Calculated properties

Formula  Symmetry  System  Method  Result
Ta₄Pt₃  #191  -  WC  electronic DOS in a window of about ±0.2 eV centered on the Fermi energy 0.572 states/eV per atom
VAl₃  #221  at 12 GPa  GW (G₀W₀@PBEsol)  electronic DOS in a window of about ±0.2 eV centered on the Fermi energy 0.708 states/eV per atom; average Fermi velocity 4.142 10⁵ m/s
TaIrCoAl  #99  -  LDA  electronic DOS in a window of about ±0.2 eV centered on the Fermi energy 0.596 states/eV per atom; average Fermi velocity 4.627 10⁵ m/s
LaAuInGe₂  #119  -  r²SCAN+D3(BJ)-ATM  electronic DOS in a window of about ±0.2 eV centered on the Fermi energy 0.337 states/eV per atom
Ca₃AuAl₃Ge₂  #189  -  WC  electronic DOS in a window of about ±0.2 eV centered on the Fermi energy 0.176 states/eV per atom
ZrTa₂Mo₆  #162  -  PBEsol  electronic DOS in a window of about ±0.2 eV centered on the Fermi energy 0.600 states/eV per atom; VRH shear modulus G 86.42 GPa; polycrystalline Young's modulus (Hill) 230.7 GPa; stiffness matrix element C11 352.4 GPa; stiffness matrix element C12 164.7 GPa; stiffness matrix element C13 194.3 GPa
ScAuZn₂  #225  -  r2SCAN  electronic DOS in a window of about ±0.2 eV centered on the Fermi energy 0.278 states/eV per atom; average Fermi velocity 6.940 10⁵ m/s; direction-averaged Drude plasma frequency 4.738 eV; bulk resistivity × MFP, directional mean 15.67 10⁻¹⁶ Ω m²
ZrAlC₂  #123  -  r2SCAN  electronic DOS in a window of about ±0.2 eV centered on the Fermi energy 0.605 states/eV per atom; average Fermi velocity 4.562 10⁵ m/s; direction-averaged Drude plasma frequency 5.745 eV; Drude ħω_p (ab-plane component) 4.522 eV; Drude plasma frequency for light polarized along c 7.622 eV; bulk resistivity × MFP, directional mean 7.731 10⁻¹⁶ Ω m²
Ta₃ZrW₂  #123  under uniaxial strain of +2% in the [001] direction  rev-vdW-DF2  electronic DOS in a window of about ±0.2 eV centered on the Fermi energy 0.963 states/eV per atom
Cu₂STe  #115  (100)-plane biaxial strain: +2.4%  LDA  electronic DOS in a window of about ±0.2 eV centered on the Fermi energy 0.658 states/eV per atom; average Fermi velocity 4.500 10⁵ m/s; E(ε) − E(0) 4.577 meV per atom; average in-plane stress (tensile positive) 1.333 GPa
Hf₂Mo₂CN₂  #44  -  HISS  electronic DOS in a window of about ±0.2 eV centered on the Fermi energy 0.313 states/eV per atom
WNiIrRh  #119  -  r2SCAN  electronic DOS in a window of about ±0.2 eV centered on the Fermi energy 0.855 states/eV per atom; average Fermi velocity 3.407 10⁵ m/s
VMoNbS₆  #8  (001)-plane biaxial strain: +2%  LDA  electronic DOS in a window of about ±0.2 eV centered on the Fermi energy 0.486 states/eV per atom; E(ε) − E(0) 11.03 meV per atom; average in-plane stress (tensile positive) 4.753 GPa
In₄C₃  #166  -  LDA  electronic DOS in a window of about ±0.2 eV centered on the Fermi energy 0.053 states/eV per atom
CaHfGa  #129  -  r2SCAN  electronic DOS in a window of about ±0.2 eV centered on the Fermi energy 0.609 states/eV per atom; direction-averaged Drude plasma frequency 2.881 eV; Drude ħω_p (ab-plane component) 3.355 eV; Drude plasma frequency for light polarized along c 1.546 eV; bulk resistivity × MFP, directional mean 22.04 10⁻¹⁶ Ω m²; basal-plane ρλ 16.45 10⁻¹⁶ Ω m²
RuPdNi2Ge2  P4mm  -  PBEsol  electronic DOS in a window of about ±0.2 eV centered on the Fermi energy 0.749 states/eV per atom; VRH shear modulus G 42.99 GPa; polycrystalline Young's modulus (Hill) 120.7 GPa; stiffness matrix element C11 224.3 GPa; stiffness matrix element C12 212.2 GPa; stiffness matrix element C13 174.1 GPa
VNi  #221  -  PBEsol+SOC  electronic DOS in a window of about ±0.2 eV centered on the Fermi energy 1.708 states/eV per atom; max. atomic spin moment m_s 0.749 Bohr magnetons; max. abs. orbital moment on a single atom 0.014 Bohr magnetons
MgCuZn₂  #194  -  HSE06  electronic DOS in a window of about ±0.2 eV centered on the Fermi energy 0.194 states/eV per atom
NbMoSe₃Te  #156  (0001)-plane biaxial strain: -3%  HSE06+D3(BJ)  electronic DOS in a window of about ±0.2 eV centered on the Fermi energy 0.399 states/eV per atom; E(ε) − E(0) 26.93 meV per atom; average in-plane stress (tensile positive) -7.114 GPa
NbMoN  #129  -  PBEsol  electronic DOS in a window of about ±0.2 eV centered on the Fermi energy 0.299 states/eV per atom; VRH shear modulus G 173.1 GPa; polycrystalline Young's modulus (Hill) 438.2 GPa; stiffness matrix element C11 561.0 GPa; stiffness matrix element C12 214.3 GPa; stiffness matrix element C13 176.3 GPa
TiIn₃  #139  -  PBEsol+SOC  electronic DOS in a window of about ±0.2 eV centered on the Fermi energy 0.528 states/eV per atom
ErMnIr₄  #216  same cell size and shape as ErMnCo₄  HSE06  electronic DOS in a window of about ±0.2 eV centered on the Fermi energy 0.624 states/eV per atom; degree of spin polarisation around E_F -5.66 %; max. atomic spin moment m_s 4.243 Bohr magnetons
W₂P₃  #187  -  PBEsol  electronic DOS in a window of about ±0.2 eV centered on the Fermi energy 0.242 states/eV per atom; VRH shear modulus G 97.91 GPa; polycrystalline Young's modulus (Hill) 251.3 GPa; stiffness matrix element C11 281.8 GPa; stiffness matrix element C12 85.81 GPa; stiffness matrix element C13 160.6 GPa
TaMo₃CN₃  #156  -  LDA  electronic DOS in a window of about ±0.2 eV centered on the Fermi energy 0.582 states/eV per atom
Nb₅Pd  #65  -  optPBE-vdW  electronic DOS in a window of about ±0.2 eV centered on the Fermi energy 0.901 states/eV per atom
SrAuIn₂Ge  #107  +1% [110] uniaxial strain, lateral dimensions fixed  PBEsol  electronic DOS in a window of about ±0.2 eV centered on the Fermi energy 0.268 states/eV per atom; E(ε) − E(0) 0.722 meV per atom; longitudinal stress in uniaxial tension (+) or compression (−) 0.927 GPa
La2Rh2Ag  P2/m  +2.4% biaxial strain in the (001) plane, other dimensions held  r2SCAN  electronic DOS in a window of about ±0.2 eV centered on the Fermi energy 0.540 states/eV per atom; E(ε) − E(0) 15.48 meV per atom; average in-plane stress (tensile positive) 4.008 GPa
CaAg₃Ga₂  #65  (001)-plane biaxial strain: -2%  MS2  electronic DOS in a window of about ±0.2 eV centered on the Fermi energy 0.315 states/eV per atom
AlTaGe  P4/nmm  -  r2SCAN  electronic DOS in a window of about ±0.2 eV centered on the Fermi energy 0.379 states/eV per atom; direction-averaged Drude plasma frequency 4.712 eV; Drude ħω_p (ab-plane component) 5.304 eV; Drude plasma frequency for light polarized along c 3.217 eV; bulk resistivity × MFP, directional mean 14.04 10⁻¹⁶ Ω m²; basal-plane ρλ 11.18 10⁻¹⁶ Ω m²
TiMoReS6  Cm  at 4.5 GPa  BEEF-vdW  electronic DOS in a window of about ±0.2 eV centered on the Fermi energy 0.205 states/eV per atom
MnRuNiAl  #216  under uniaxial strain of +0.75% in the [001] direction  PBEsol  electronic DOS in a window of about ±0.2 eV centered on the Fermi energy 0.667 states/eV per atom; average Fermi velocity 1.586 10⁵ m/s; degree of spin polarisation around E_F 71.73 %; max. atomic spin moment m_s 3.111 Bohr magnetons; E(ε) − E(0) 0.363 meV per atom; longitudinal stress in uniaxial tension (+) or compression (−) 1.218 GPa
GeSi₇C₂  #160  (0001)-plane biaxial strain: -2%  HSE03  electronic DOS in a window of about ±0.2 eV centered on the Fermi energy 0.083 states/eV per atom; E(ε) − E(0) 9.490 meV per atom; average in-plane stress (tensile positive) -4.569 GPa